Computed values

SevenNet-0 (machine-learned potential) gives the (001) surface of LaIrAl2 [Cmcm] (11.0 Å film) a γ_surf of 0.97 J/m^2.
r²SCAN predicts that the (110) facet of Nb₂MoCo [Fm-3m] (thickness t = 6.6 Å) (remark: doubtful) has a γ_surf of 2.59 J/m^2.
r²SCAN predicts that the (110) facet of V₄W₃Mn [P4/mmm] (thickness t = 10.6 Å) has a γ_surf of 3.15 J/m^2.
GGA-PBEsol gives the (10-11) facet of V₂Mo₃ [R-3m] (thickness t = 10.8 Å) a γ_surf of 3.44 J/m^2.
SOGGA predicts that the (10-10) facet of BaMgCu₂ [P6₃/mmc] (thickness t = 7.8 Å) (remark: doubtful: it includes the strain energy of another functional's geometry) has a γ_surf of 0.99 J/m^2.
GGA-PBEsol predicts that the (11-20) facet of BaZn₂Al [R-3m] (thickness t = 6.6 Å) has a γ_surf of 0.74 J/m^2.
GGA-PBEsol predicts that the (010) facet of CsInBr₃ [P-1] (thickness t = 22.5 Å) has a γ_surf of 0.11 J/m^2.
PET-OMAD-S (machine-learned potential) gives the (110) surface of In2AlAs3 [C2221] (5.6 Å film) a γ_surf of 0.67 J/m^2.
r²SCAN predicts that the (10-11) facet of TiAg₂ [P6/mmm] (thickness t = 11.1 Å) has a γ_surf of 1.34 J/m^2.
MACE-MPA-0 (machine-learned potential) gives the (100) facet of Sc₂SbBi [Pbcm] (thickness t = 8.3 Å) a γ_surf of 0.76 J/m^2.
HSE predicts that the (11-20) facet of U₂SbN₂ [P-3m1] (thickness t = 7.6 Å) (remark: doubtful: it includes the strain energy of another functional's geometry) has a γ_surf of 0.92 J/m^2.
HISS predicts that the (100) facet of Nb₂Ti₃C₅ [C2/m] (thickness t = 13.3 Å) (remark: doubtful: it includes the strain energy of another functional's geometry) has a γ_surf of 4.16 J/m^2.
GGA-PBEsol predicts that the (11-20) facet of LaAuZnAs₂ [P3m1] (thickness t = 6.5 Å) has a γ_surf of 0.78 J/m^2.
GGA-PBEsol gives the (110) facet of Ta₂MoMn [P4/mmm] (thickness t = 8.8 Å) a γ_surf of 2.96 J/m^2.
SevenNet-0 (machine-learned potential) gives the (11-20) surface of RuCo3Ni3 [R3m] (6.3 Å film) a γ_surf of 2.27 J/m^2.
HSE12s predicts that the (001) surface of RbNaCdO2 [C2/c] (9.6 Å film) (remark: doubtful: it includes the strain energy of another functional's geometry) has a γ_surf of 0.49 J/m^2.
GGA-PBEsol gives the (100) facet of LaRhNiP₂ [P4/nmm] (thickness t = 8.1 Å) a γ_surf of 1.37 J/m^2.
r²SCAN predicts that the (10-10) surface of Sr2Ni3 [P-3m1] (14.0 Å film) has a γ_surf of 1.16 J/m^2.
r²SCAN gives the (010) facet of HgGa₂Se₂ [C2/m] (thickness t = 7.5 Å) (remark: doubtful: it includes the strain energy of another functional's geometry) a γ_surf of 0.52 J/m^2.
HSE predicts that the (001) facet of Hf₂TiC₂ [C2/m] (thickness t = 11.7 Å) (remark: doubtful: it includes the strain energy of another functional's geometry) has a γ_surf of 2.19 J/m^2.
MACE-MPA-0 (machine-learned potential) predicts that the (100) facet of ZrAu₃ [Pmmn] (thickness t = 9.6 Å) has a γ_surf of 1.11 J/m^2.
MACE-MPA-0 (machine-learned potential) predicts that the (10-11) surface of Pd6Ga8Al [R-3] (11.7 Å film) has a γ_surf of 0.95 J/m^2.
PET-OMat-S (machine-learned potential) predicts that the (100) facet of Ruddlesden-Popper dibarium stannate (thickness t = 8.3 Å) has a γ_surf of 0.74 J/m^2.
SG4 predicts that the (100) facet of CoAuCu₄Sn₆ [C2/m] (thickness t = 18.7 Å) (remark: doubtful: it includes the strain energy of another functional's geometry) has a γ_surf of 1.19 J/m^2.